Computed values

Task: estimate the r²SCAN+U result for hexagonal FeInO$_3$.
Answer: net magnetization μ₀M with unconstrained spin directions 0.00 T and net magnetic moment per magnetic atom with unconstrained spin directions 0.00 μ_B

Q: What does QSGW with the vertex give for tetragonal AgI$_4$In (I$\bar{4}$)?
A: The E$_g$ (QSGW with vertex corrections) is 3.71 eV and the lowest direct QP bandgap (QSGW incl. vertex correction) is 3.71 eV.

Q: What does r²SCAN+rVV10 give for the (100) facet of cubic F$_3$Y (Pm$\bar{3}$m)?
A: The ionisation energy is 9.4 eV.

Task: estimate the DFT (r2SCAN) result for hexagonal B$_2$LaPt$_8$Y (P6/mmm).
Answer: density ρ 15.28 g/cm³, signed distance to the hull of all other phases (positive above) 11 meV/atom, cohesive energy 6.36 eV atom⁻¹ and Fermi-level density of states 0.28 per eV per atom

Q: What does hybrid DFT (HSE06) give for chalcopyrite InLiTe$_2$?
A: The calculated smallest direct gap is 2.32 eV.
Experimentally, it has a band gap of 1.46 eV (chalcopyrite).

Q: What does DFT (r2SCAN) give for cubic HfW$_7$ (Im$\bar{3}$m)?
A: The net spin moment is 0.0 Bohr magnetons per atom.

Task: estimate the DFT (r2SCAN) result for trigonal Hf$_3$Mn$_8$V (P3m1).
Answer: atomic volume 15 Å³/atom

Q: What does DFT (r2SCAN) give for HfCuSiAs (P4/nmm)?
A: The net spin moment is 0.0 Bohr magnetons per atom.

Task: estimate the DFT (r2SCAN) result for irarsite (IrAsS) (P213).
Answer: atomic volume 16 Å³/atom

Task: estimate the HSE06, with r²SCAN's spin-orbit correction result for AlGeTe (R-3m).
Answer: calculated band gap E$_g$ in the photovoltaic cell 1.21 eV

Q: What does r²SCAN+rVV10 give for tetragonal Al$_2$SiTe (P$\bar{4}$m2)?
A: The atomic volume is 26 Å³/atom.

Task: estimate the DFT-PBEsol result for the (111) facet of β-AuTi$_3$ (Pm$\bar{3}$n).
Answer: specific surface energy 2.4 J/m2